Simulation summary

Calculations on Co3Ru3TiTa [P4mm] with SevenNet-0 (machine-learned potential) yield a heat of formation of -0.23 eV per atom.